First-principles data

r2SCAN predicts that Ca$_{5}$RhAg$_{4}$ (P4/mmm) has an electronic DOS at the Fermi energy of 0.62 per eV per atom.